Simulation summary

Within HSE06-D3(BJ)//r²SCAN+rVV10, the etch reaction LaF3(s) + H2O(g) → LaF2(OH)(g) + HF(g) of bulk LaF3 (space group P-3c1) (remark: only r2SCAN+rVV10 has a lab check's verdict) is found to have an overall reaction energy per removed atom of 5.08 eV.

Within DFT-HSE06, a near-interface Ge dangling bond with three Ge back-bonds at SiO<sub>2</sub>/Ge(001) (0.7 Å into the Ge from interface 1, total charge 0, reaction: Ge• + H2O → Ge-OH + H) (remark: one path at one site in one model; a route with other bond changes is lower; the released atom ends up bonded, not free; an end point may not be fully relaxed; more than one step, with one saddle converged; not checked against measurements) is found to have a saddle-point energy relative to the neutral dangling bond and H<sub>2</sub>O at infinite separation of 2.07 eV.

the dipolar dissociation (DD) channel e⁻ + AsOI<sub>2</sub> → O⁻ + [AsI<sub>2</sub>]⁺ + e⁻ (gas phase) was studied in B2GP-PLYP-D3(BJ)//ωB97X-D3(BJ) (remark: not checked against measurements), where its thermodynamic threshold energy at 0 K equals 9.95 eV.

the elementary step *Al(CH<sub>3</sub>CH(CH<sub>2</sub>)CH<sub>3</sub>)F → *Al(CH<sub>3</sub>CH(CH<sub>2</sub>)CH<sub>3</sub>) + *F on the Al termination of RuAl(100) was studied in harmonic transition-state theory on rev-vdW-DF2 (remark: this method missed its lab check on barriers), where its log10 k<sub>fwd</sub> (s⁻¹) at 200 °C equals 4.6, its log10 k<sub>fwd</sub> (s⁻¹) at 300 °C equals 6.1, its log10 k<sub>fwd</sub> (s⁻¹) at 400 °C equals 7.2 and its log10 k<sub>b</sub> (s⁻¹ per site, unit coverages) at 300 °C equals 10.9.